Simulation summary

CH3OH adsorbed on Si-terminated TaSi2(10-12)
functional: RPBE//rev-vdW-DF2
remark: the same calculation in rev-vdW-DF2 missed its lab check
binding energy to the surface (negative if bound): -0.04 eV
E_form (ref. CH4(g), H2O(g), H2(g)): 1.24 eV

atomic N adsorbed on TiN(111), with a full layer of NH in the places of the next N, at an adsorbate coverage of 1.08 per square nanometre
functional: rev-vdW-DF2
remark: not checked against measurements; an idealized termination; a bond of the surface opens
ΔE_ads (negative means binding): -3.77 eV
adsorption energy relative to ½ N2: 1.39 eV

MoCl5 adsorbed on bare Si(100), with buckled dimers (p(2×2)), coverage 0.85 per nm², intact
functional: r²SCAN+rVV10
remark: this method missed its lab check; at best metastable, as a reacted form is lower in r2SCAN+rVV10
ΔE_ads (negative means binding): -4.56 eV

adsorbed MoF5 on Mo(321)
functional: RPBE//rev-vdW-DF2
remark: the same calculation in rev-vdW-DF2 missed its lab check; some starts fell apart, so it may be short-lived
binding energy to the surface (negative if bound): -3.26 eV
energy of formation from Mo(s), HF(g) and H2(g): -3.92 eV

ClF3 on an a-Al2O3 surface with an OH density of 7.2 nm⁻², coverage 0.90 × 10¹⁴ cm⁻², molecular state
functional: rev-vdW-DF2//r²SCAN+rVV10
remark: not checked against measurements; one small patch, and a learned potential made the glass; the surface is metastable, as it has a lower form; at best metastable, as a reacted form is lower in r2SCAN+rVV10
ΔE_ads (negative means binding): -1.18 eV

AlMe3 adsorbed on AlN(0001), with NH2 on three in four of the top Al atoms and NH3 on the rest, coverage 1.00 × 10¹⁴ cm⁻², molecular state
functional: RPA@PBEsol//r²SCAN+rVV10
remark: not checked against measurements; the slab has an unscreened polarization field; counts from the monomer, though the vapour can be largely dimers
ΔE_ads (negative means binding): -0.89 eV

CoCp(CO)2 adsorbed on hydroxylated monoclinic HfO2(-111), with 2.3 terminal OH and 2.3 bridging OH per nm², coverage 0.76 × 10¹⁴ cm⁻², molecular state
functional: HSE06-D3//r²SCAN+rVV10
remark: not checked against measurements; a bond of the surface opens
ΔE_ads (negative means binding): -1.03 eV

N atom adsorbed on the clean Cu(100) surface, at an adsorbate coverage of 0.99 per square nanometre
functional: vdW-DF2
remark: the same calculation in r2SCAN+rVV10 missed its lab check
ΔE_ads (negative means binding): -4.08 eV
adsorption energy relative to ½ N2: 1.03 eV

CH3CHO adsorbed on Si-terminated IrSi(011) (axes b < a < c)
functional: rev-vdW-DF2
remark: this method missed its lab check
binding energy to the surface (negative if bound): -1.67 eV
E_form (ref. CH4(g), H2O(g), H2(g)): 0.88 eV

SiH4/a-Si3N4 (4.3 F nm⁻², 4.3 NH nm⁻²), coverage 0.86 × 10¹⁴ cm⁻², molecular state
functional: CCSD(T)-corrected RPA+rSE//r²SCAN+rVV10
remark: not checked against measurements; one small patch, and a learned potential made the glass; the surface is metastable, as it has a lower form
ΔE_ads (negative means binding): -0.24 eV

Ru(CH2CHCHCH2)(PhEt) adsorbed on Ru(0001) precovered with 3.8 NH per nm², 1.59 nm² cell, PhEt: ethylbenzene
functional: optB88-vdW//rev-vdW-DF2
remark: the same calculation in rev-vdW-DF2 missed its lab check on clean surfaces
binding energy to the surface (negative if bound): -2.03 eV
weakening of adsorption relative to the clean surface (positive if weaker): 1.23 eV

MoOCl4-adsorbed hydroxylated m-ZrO2 (-111) surface, 4.5 bridging OH groups/nm², coverage 0.75 × 10¹⁴ cm⁻², molecular state
functional: HSE06-D3//r²SCAN+rVV10
remark: not checked against measurements; a bond of the surface opens
ΔE_ads (negative means binding): -2.78 eV

SO2 adsorbed on bare Ge(100), with buckled dimers (p(2×2)), coverage 0.78 per nm², intact
functional: r²SCAN+rVV10
remark: this method missed its lab check
ΔE_ads (negative means binding): -1.46 eV

BuPO3H2 adsorbed on bare W(110), coverage 0.67 × 10¹⁴ cm⁻², molecular state
functional: rev-vdW-DF2
remark: the same calculation in r2SCAN+rVV10 missed its lab check; at best metastable, as a reacted form is lower in r2SCAN+rVV10
ΔE_ads (negative means binding): -1.70 eV

θ-TaN(0001) with a full layer of NH in the next N sites and adsorbed CF2, coverage 1.12 × 10¹⁴ cm⁻², molecular state
functional: vdW-DF2
remark: not checked against measurements; an idealized termination; at best metastable, as a reacted form is lower in r2SCAN+rVV10; a bond of the surface opens
ΔE_ads (negative means binding): -1.24 eV

SiH3Cl adsorbed on silanol-terminated α-cristobalite SiO2(101), 4.9 single (non-geminal) silanols per nm², coverage 0.61 × 10¹⁴ cm⁻², molecular state
functional: ωB97M-V//r²SCAN+rVV10
remark: the same calculation in r2SCAN+rVV10 missed its lab check
ΔE_ads (negative means binding): -0.41 eV

Co(acac)2 adsorbed on Si-terminated CoSi2(111) precovered with 16.1 Si per nm², 1.49 nm² cell, acac: acetylacetonate
functional: RPBE//rev-vdW-DF2
remark: the same calculation in rev-vdW-DF2 missed its lab check on clean surfaces
binding energy to the surface (negative if bound): 0.30 eV
weakening of adsorption relative to the clean surface (positive if weaker): -0.38 eV

MeOH adsorbed on a free sheet of graphene, coverage 0.77 × 10¹⁴ cm⁻², molecular state
functional: RPBE-D3//r²SCAN+rVV10
ΔE_ads (negative means binding): -0.23 eV

ZnMe2 adsorbed on Si0.5Ge0.5(100)-(2×1), with one H on each dimer atom, coverage 0.82 × 10¹⁴ cm⁻², molecular state
functional: r²SCAN+rVV10
remark: not checked against measurements; one random arrangement of the alloy; at best metastable, as a reacted form is lower in r2SCAN+rVV10
ΔE_ads (negative means binding): -0.43 eV

HCl adsorbed on bare zinc-blende ZnS(110), coverage 0.82 × 10¹⁴ cm⁻², molecular state
functional: RPBE-D3//r²SCAN+rVV10
remark: the same calculation in r2SCAN+rVV10 missed its lab check
ΔE_ads (negative means binding): -0.45 eV

SiH2(NMe2)2 adsorbed on bare NiSi(010), in the setting Pnma, whose b is the shortest axis, coverage 0.89 × 10¹⁴ cm⁻², molecular state
functional: vdW-DF2
remark: not checked against measurements; the thin slab distorts; the surface is metastable, as it has a lower form
ΔE_ads (negative means binding): -0.58 eV

CH3CCH/β-Mo2N(001) (mixed Mo/N termination)
functional: r²SCAN+rVV10//rev-vdW-DF2
remark: the same calculation in rev-vdW-DF2 missed its lab check
binding energy to the surface (negative if bound): -3.00 eV
formation energy referenced to gas-phase CH4 and H2: 2.30 eV

Si2H6 on clean amorphous InGaZnO4, coverage 0.86 × 10¹⁴ cm⁻², molecular state
functional: r²SCAN+rVV10
remark: not checked against measurements; one small patch, and a learned potential made the glass; at best metastable, as a reacted form is lower in r2SCAN+rVV10
ΔE_ads (negative means binding): -0.95 eV

NH3 adsorbed on hydroxylated bixbyite Y2O3(111) with 3.1 × 10¹⁴ bridging OH per cm², coverage 0.52 × 10¹⁴ cm⁻², molecular state
functional: RPA@PBEsol//r²SCAN+rVV10
remark: not checked against measurements; a bond of the surface opens
ΔE_ads (negative means binding): -0.76 eV

SiH4 adsorbed on GaAs(100)-(2×2), ending in As-S pairs, coverage 0.78 × 10¹⁴ cm⁻², molecular state
functional: RPBE-D3//r²SCAN+rVV10
remark: not checked against measurements
ΔE_ads (negative means binding): -0.27 eV